polar o-phase (Pca21) ZrO2 (111) film with 6 layers of metal ions and vacuum on both sides, polar axis c, with 1 × (OH⁻ added on the positive face and H⁺ added on the negative face), doped with 1 La for Zr and 1 interstitial H per 46 Å² cell, dopants in the outermost cation layer at the polarization's positive face | r2SCAN on r2SCAN+rVV10 geometries (remark: the same calculation in r2SCAN+rVV10 missed its lab check) | segregation energy E_seg relative to the centre of the film (negative if favourable) -2.396 eV per La
unsupported (101) nanosheet comprising 6 cationic layers of t-Hf0.5Zr0.5O2 (P42/nmc), indexed on a 3.6 × 3.6 × 5.2 Å cell, Hf and Zr in alternate planes, with 2 H2O taken up on each face, doped with 1 La for Hf and 1 interstitial H per 45 Å² cell, dopants in the second cation layer at the face with the higher vacuum level before doping | r2SCAN on r2SCAN+rVV10 geometries (remark: the same calculation in r2SCAN+rVV10 missed its lab check) | segregation energy E_seg relative to the centre of the film (negative if favourable) -0.498 eV per La